DFT results

P21/c HfO$_2$ co-doped with 12.5% Al and 6.25% Ge on the cation sublattice, charge-compensated by vacancies on 3.12% of O sites (σ = 0, single SQS configuration, Hf$_{26}$Al$_4$Ge$_2$O$_{62}$) was studied in r²SCAN+rVV10, where its mean static k value at fixed strain equals 18.0, its lowest eigenvalue of the clamped static dielectric tensor equals 15.6, its middle principal static relative permittivity at fixed strain equals 18.5 and its largest principal low-frequency dielectric constant, clamped (fixed strain) equals 19.7.